Ta5Ge3 (space group I4/mcm)
functional: r²SCAN
net magnetization: 0.00 μB/atom

Al₂₇Cu₉As₁₇NSe₁₈ (space group Pmm2)
functional: r2SCANh
net magnetization: 0.00 μB/atom

Al₄GaCu₇ (space group P1̄)
functional: r²SCAN
net magnetization: 0.00 μB/atom

InCaBr₃ (space group Cmcm)
functional: r2SCAN+rVV10
net magnetization: 0.00 μB/atom

V₃Ba₂O₉ (space group P2₁)
functional: r2SCAN+U+rVV10
net magnetization: 0.00 μB/atom

FeMn₃ (space group P1)
functional: r²SCAN
remark: the magnetic order is undecided
net magnetization: 0.18 μB/atom

Si4Se3 (space group Pmmn)
functional: r²SCAN
net magnetization: 0.00 μB/atom

Sr₃Ge₂O₇ (space group I4/mmm)
functional: HSE
net magnetization: 0.00 μB/atom

boron monoselenide (space group R3̄m)
functional: r²SCAN
net magnetization: 0.00 μB/atom

RuHf₃Ca₂₄O₃₂ (space group Pm3̄m)
functional: r²SCAN
remark: the magnetic order is undecided
net magnetization: 0.03 μB/atom

Cu₄Zr₃Si₆ (space group I4/mmm)
functional: r²SCAN
net magnetization: 0.00 μB/atom

GaSr₃O (space group Pm3̄m)
functional: r²SCAN
net magnetization: 0.00 μB/atom

Hg2CdZnS4 (space group I-4)
functional: r2SCAN+rVV10
net magnetization: 0.00 μB/atom

α-antimony telluride
functional: r2SCAN+U+rVV10
net magnetization: 0.00 μB/atom

Zr₂Cs₃I₉ (space group P6₃/mmc)
functional: r2SCAN+rVV10
net magnetization: 0.00 μB/atom

cesium metatitanate (space group Cmcm)
functional: HSE
net magnetization: 0.00 μB/atom

Cs3OCl (space group Pnma)
functional: r²SCAN
net magnetization: 0.00 μB/atom

Ca47CrSn16O16 (space group I4/mmm)
functional: r²SCAN
remark: the magnetic order is undecided
net magnetization: 0.05 μB/atom

Zr6Ru7Ga16 (space group Fm-3m)
functional: r²SCAN
net magnetization: 0.00 μB/atom

SnYb (space group P4/mmm)
functional: r2SCAN+rVV10
net magnetization: 0.00 μB/atom

OsLaNaH₆ (space group F4̄3m)
functional: r²SCAN
net magnetization: 0.00 μB/atom

GaCuGeTe₄ (space group I4̄)
functional: r²SCAN
net magnetization: 0.00 μB/atom

Mn5Ge (space group P21/m)
functional: r²SCAN
net magnetization: 0.57 μB/atom

Ni₃PrGe₂ (space group P6/mmm)
functional: r²SCAN
remark: 4f moments left out
net magnetization: 0.20 μB/atom

Zn₂BaSi₂O₇ (space group Cmcm)
functional: r²SCAN
net magnetization: 0.00 μB/atom

Ti₅S₂ (space group C2/c)
functional: r²SCAN
net magnetization: 0.00 μB/atom

fergusonite yttrium niobate
functional: r2SCANh
net magnetization: 0.00 μB/atom

Bi₄Cu₃La₃ (space group I4̄3d)
functional: r2SCAN+rVV10
net magnetization: 0.00 μB/atom

SnCuSc (space group P6₃mc)
functional: r2SCAN+rVV10
net magnetization: 0.00 μB/atom

Li2Pd (space group P6/mmm)
functional: r²SCAN
net magnetization: 0.00 μB/atom

Al₁₅Zn₈CuO₃₂ (space group R3̄m)
functional: r2SCANh
remark: the magnetic order is undecided
net magnetization: 0.04 μB/atom

ZnPdTi₄ (space group P4/mmm)
functional: r²SCAN
net magnetization: 0.00 μB/atom